First-principles data

Compound	Case	Theory	Remark	log10 of the forward rate constant (s⁻¹) at 25 °C, starting from the adsorbed reactant	log10 of the forward rate constant (s⁻¹) at 250 °C, starting from the adsorbed reactant	log10 of the forward rate constant (s⁻¹) at 600 °C, starting from the adsorbed reactant
amorphous SiO2 with 4.1 OH per nm²	etch step (*O)3SiF + HCl(g) + NH3(g) → (*O)2SiClF + *OH + NH3(g) (HCl breaking the Si-O back bond, with NH3 as the proton's relay), at the Si that starts bonded to F at 1.58, O at 1.60, O at 1.61 and O at 1.63 Å, whose 1.63 Å bond breaks, 1.45 nm² cell	transition-state theory on HSE06-D3(BJ)//r2SCAN+rVV10 with a CCSD(T) cluster correction	r2SCAN+rVV10 missed its lab check on barriers; a higher saddle may lie on the way; a proton is already shared or passed in the adsorbed state; one patch of a glass that a learned potential made; one site of one small amorphous model; the reference surface relaxed to a lower form; the saddle covers only a later part of the step; the surface is metastable, as it has a lower form	-12.7	-1.9	4.0